| formula | symmetry | theory | E_f [eV per atom] | measured |
|---|---|---|---|---|
| AuPtY₂ | Fm3̄m | PBEsol | -1.01 | - |
| AuThN | P4/nmm | r2SCAN | -1.42 | - |
| CaSb2Te4 | R-3m | rev-vdW-DF2 | -0.53 | - |
| KGeClF₂ | P2₁/m | PBE | -2.10 | - |
| Tl₃SeI | R3̄ | r2SCAN+rVV10 | -0.51 | - |
| KCN | Imm2 | r2SCAN | -0.38 | KCN (Fm-3m): formation enthalpy -113 kJ/mol (298 K) |
| Sr₂KIO₆ | R3̄ | r2SCAN+rVV10 | -1.98 | - |
| PtSr | Pm3̄m | r2SCAN | -0.79 | - |